Ti3Al3C5 (P63/mmc), +2% biaxial strain in the (0001) plane / r2SCAN / density of states within about 0.4 eV of the Fermi level 0.132 states/eV per atom / energy relative to the unstrained cell 13.71 meV/atom / mean in-plane stress, positive in tension 10.05 GPa
PdCo (P6̄m2, #187) / rSCAN / net moment 1.16 μB per atom [measured: PdCo (Fm-3m): saturation moment per atom = 1.16 μB (extrapolated to 0 K and infinite field, magnetic induction)]
V2S3Te (P3m1) / HSEsol / largest spin moment on one atom 1.117 μB
cobalt monoboride (Pnma, #62) / AM05 / theoretical band gap 0.00 eV [measured: band gap = 0 eV (a metal, no gap)]
NiSi2 (Fm-3m), +1.5% biaxial strain in the (001) plane / AM05 / density of states within about 0.2 eV of the Fermi level 0.297 states/eV per atom / mean Fermi velocity 6.534 10⁵ m/s / energy relative to the unstrained cell 2.802 meV/atom / mean in-plane stress, positive in tension 2.242 GPa
AlPtW₆ (P4̄m2, #115) / PBE / density of states within about 0.4 eV of the Fermi level 0.649 states/eV per atom
SnCdSe₂ (P6̄m2, #187) / revTPSS / density of states within about 0.2 eV of the Fermi level 0.227 states/eV per atom
Li4MoFe3P4 (Amm2) / revPBE / net moment 0.24 μB per atom
AgCuAu (I4mm) / PBE / volume 15.9 Å³ per atom
InAu (P4/mmm, #123) / PBE / volume 21.5 Å³ per atom
tetragonal RuNb, -0.5% uniaxial strain along [110] / WC / density of states within about 0.2 eV of the Fermi level 1.154 states/eV per atom / mean Fermi velocity 4.692 10⁵ m/s
BiGe₂SbTe₅ (P3m1, #156) / rev-vdW-DF2 / mean electron mass 0.10 electron masses
InSc₄N₅ (R3̄m, #166) / LDA (remark: without LO-TO splitting) / top optical phonon 651 cm⁻¹
lithium thioindate (P3m1, #156) / mBJ (remark: doubtful) / hole mass (harmonic mean over directions) 1.331 m_e
layered lithium niobite, +0.5% biaxial strain in the (0001) plane / MACE-MPA-0 (machine-learned potential) / energy relative to the unstrained cell 0.714 meV/atom / mean in-plane stress, positive in tension 2.270 GPa
Ta₂Pb₃O₈ (C2, #5) / PBE (remark: doubtful: it includes the strain energy of another functional's geometry) / energy of formation -1.97 eV per atom